First-principles data

polar orthorhombic (Pca21) Hf0.5Zr0.5O2 with Er on 6.25% of the cation sites and compensating vacancies on 1.56% of the O sites, (111) film at -2% biaxial strain, one quasi-random Hf15Zr15Er2O63 cell, uniform polarization reversal through the tetragonal structure
functional: r2SCAN+rVV10
mean travel of the anions relative to the cations: 0.558 Å
effective charge of an anion over its travel: -1.97 e